First-principles data

clean Ru(0001), reaction [C6H13S]* + HfCl4 → Cl* + [C6H13S]HfCl3* at a full inhibitor layer of hexanethiol (bound by HexSH → C6H13S* + ½ H2; 5.7 per nm²), less one molecule per cell,, cell footprint 1.57 nm²
functional: rev-vdW-DF2//r2SCAN+rVV10
remark: not checked against measurements
energy of the adsorbed products relative to the separated reactants: -0.71 eV
ΔE_rxn (separated reactants → separated products): 2.17 eV

F occupying the oxygen site in underdense a-InGaZnO4 (ρ = 5.24 g cm⁻³), Fermi level at the CB minimum, reservoirs ½F2 and ½O2
functional: hybrid DFT (HSE06)
remark: a learned potential made the glass; not checked against measurements; some of its traps are shallow in r2SCAN, and may ionise in a larger cell
standard deviation of the formation energy over sites, charge state -1: 0.38 eV